Computed values

r2SCAN+D3(BJ)-ATM predicts that the (110) surface of LiBa2RuO6 (Fm-3m) (11.3 Å film) has a magnetization M of 0.10 μB/atom.

r2SCAN-L predicts that intermetallic Ta2MnFe (P4/mmm, tetragonal) has a magnetization M of 0.21 μB/atom.

GAM predicts that the (10-10) D019 Fe3Ga surface (8.8 Å thick film) has a magnetization M of 1.90 μB/atom.

DFT-r2SCAN gives praseodymium copper oxide (Pr2CuO4) (I4/mmm, tetragonal) a magnetization M of 0.53 μB/atom.

HSEsol predicts that the (1 1 0) intermetallic MnFe2CoNi2 surface (P4mm, tetragonal) (5.2 Å thick film) has a magnetization M of 2.27 μB/atom.

MVS predicts that a (11-20) film of Zr3O (about 11 Å thick, with Ti for the outermost Zr) has a magnetization M of 0.34 μB/atom.

HISS predicts that platinum vanadium telluride (PtV2Te6) (C2/m, monoclinic) has a magnetization M of 0.40 μB/atom.

DFT-PBEsol predicts that the (10-10) surface of Hf2Mn3Ga (P63/mmc) (4.2 Å film) has a magnetization M of 0.68 μB/atom.

DFT (LDA) predicts that the (11-20) intermetallic UAuSn surface (P63/mmc, hexagonal) (7.5 Å thick film) has a magnetization M of 0.94 μB/atom.

DFT-PBEsol predicts that the (10-11) surface of Ni4Zn (R-3m) (6.5 Å film) has a magnetization M of 0.40 μB/atom.

DFT-HSE06 predicts that Lu5ScIrO12 (P1) has a magnetization M of 0.16 μB/atom.

rVV10 predicts that a sheet of FePd2O6 (P-31m) (2 layers) has a magnetization M of 0.22 μB/atom.

r2SCAN+rVV10 predicts that the (10-10) surface of Zr2Fe3Si (P63/mmc) (12.8 Å film) has a magnetization M of 0.89 μB/atom.

DFT-r2SCAN predicts that RuRh2Co (P4/mmm) has a magnetization M of 0.64 μB/atom.

WC predicts that intermetallic Mn6AlGa (P4/mmm, tetragonal) has a magnetization M of 0.72 μB/atom.

HSE12s gives intermetallic CrRh2Co (I4/mmm, tetragonal) a magnetization M of 1.51 μB/atom.

DFT-HSE06 predicts that a (110) film of intermetallic Fe5CoNi4 (approximately 8 Å in thickness, {310}-oriented in the parent tetragonal frame, platinum in place of the outermost iron) has a magnetization M of 1.82 μB/atom.

DFT-PBEsol predicts that Ge1 Si2 Ta3 V3 (P-6, hexagonal) has a magnetization M of 0.17 μB/atom.

DFT-r2SCAN predicts that a sheet of titanium zirconium molybdenum selenide (Ti2ZrMoSe8) (C2/m, monoclinic) (layer count 2) has a magnetization M of 0.18 μB/atom.

DFT-PBEsol gives the (101) surface of FeRh2Al3 (P4/mmm) (8.3 Å film) a magnetization M of 0.16 μB/atom.

DFT-r2SCAN gives TiAlBr5Cl (P1) a magnetization M of 0.12 μB/atom.

DFT-PBEsol predicts that the (0 0 1) intermetallic FePt2 surface (I4/mmm, tetragonal) (5.7 Å thick film) has a magnetization M of 1.33 μB/atom.

DFT-HSE06 gives BaSrMn2F12 (R-3m) a magnetization M of 0.38 μB/atom.

DFT (LDA) gives the (1 1 0) intermetallic MnPdAl2 surface (P4/mmm, tetragonal) (8.0 Å thick film) a magnetization M of 0.63 μB/atom.

DFT (LDA) predicts that intermetallic Ti2MnFe (Fm-3m, cubic) has a magnetization M of 0.10 μB/atom.

r2SCAN+rVV10 predicts that MnNi4Si4Ge2 (C2) has a magnetization M of 0.38 μB/atom.

DFT-PBEsol gives the (1 0 0) intermetallic Nb8Co surface (I4/mmm, tetragonal) (9.6 Å thick film) a magnetization M of 0.14 μB/atom.

DFT-PBEsol gives a (0001) film of intermetallic CrCo3 (thickness of about 8 Å, with substitution of the outermost Co by Ir) a magnetization M of 0.01 μB/atom.

DFT-PBEsol gives the (11-20) surface of SrMnF6 (R-3m) (3.6 Å film) a magnetization M of 0.38 μB/atom.

WC gives the (1 1 0) intermetallic VWSn surface (I4/mmm, tetragonal) (8.9 Å thick film) a magnetization M of 0.21 μB/atom.

DFT-r2SCAN predicts that intermetallic Co2Ag3Al3 (Cm, monoclinic) has a magnetization M of 0.33 μB/atom.

DFT (LDA) gives cobalt silicide (Co3Si) (Pmmn, orthorhombic) a magnetization M of 0.68 μB/atom.